Computed values

| crystal | space group | system | functional | remark | isotropic ¹⁷O hyperfine coupling a [MHz] | axial ¹⁷O hyperfine coupling b (A∥ = a + 2b) [MHz] | quadrupole coupling eQVzz/h of ¹⁷O [MHz] | field-gradient asymmetry η | net spin on the atom (in its Voronoi cell) [electrons] |
|---|---|---|---|---|---|---|---|---|---|
| o-HfO2 | Pca2_1 | Ti–H defect pair (Ti_Hf–H_i), charge -2, spin 1/2, about C1 symmetry, nucleus: O with 1 Ti at 2.12 Å and 3 Hf at 2.13 to 2.23 Å, 2.12 Å from the atom with the most spin | HSE06 | the electron may be partly the host's own | 2.92 | -1.80 | -0.98 | 0.61 | 0.014 |